Calculated properties

1. Si: silicon with 3 Au added and 1 Si removed, in charge state −1, structure 54df7b: PBEsol E − E_start -0.72 eV
2. HfO2: polar orthorhombic HfO2 with 1 F, 1 Si and 1 H added, and 1 Hf removed, in charge state +2, structure f274c6: PBEsol E − E_start -0.50 eV
3. SiC: 4H-SiC with 1 N added, and 1 C and 1 Si removed, in charge state −1, structure 9d6f24: r2SCAN meta-GGA E − E_start -0.65 eV
4. SiO2: α-quartz with 1 F, 1 N and 3 H added, in charge state −1, structure 873466: r2SCAN meta-GGA E − E_start -1.35 eV
5. GaN: GaN with 1 C, 1 Ga and 1 O added, and 2 N removed, in charge state +1, structure 341fd0: PBEsol E − E_start -0.44 eV